DFT results

Task: estimate the r²SCAN+rVV10 result for a neutral missing Ti atom (VTi) in TiMoN2 in P-6m2, #187 (calculated in a cell of 36 atoms).
Answer: density of states within about 0.4 eV of the Fermi level 0.267 states/eV per atom

Q: What does PBE give for a neutral missing C atom (VC) (site 2 of 2) in Ta6C2N in P312, #149 (supercell size: 27 atoms, reference: pure elements)?
A: The formation energy is 2.35 eV.

Q: What does PBE give for In substituting for Zn (site 2 of 3) in MgZn3O4 in P3m1 (1 in 12) (remark: doubtful: it includes the strain energy of another functional's geometry)?
A: The substitution energy is 0.82 eV.

Task: estimate the LDA result for Ni2In3 in P-3m1, #164.
Answer: density of states within about 0.4 eV of the Fermi level 0.330 states/eV per atom

Q: What does PBE give for KNiFeAs2 in I-4m2?
A: The lattice constant a is 3.803 Å, the lattice constant c is 13.84 Å, the density is 5.035 g/cm³, the mean distance to the nearest neighbour is 2.551 Å and the shortest distance between two atoms is 2.335 Å.

Q: What does PBEsol give for the (11-20) surface of Na3LiS4 in P-6m2 (10.8 Å film)?
A: The ionization potential is 4.20 eV.

Task: estimate the PET-OMAD-S (machine-learned potential) result for a (11-20)-oriented surface of HgZnSe2 in P3m1, #156 (4.1-Å-thick slab).
Answer: surface energy 0.19 J/m2

Q: What does PBE give for a (001)-oriented surface of Cd2P3Cl in C2/c, #15 (11.3-Å-thick slab)?
A: The ionization potential is 5.14 eV.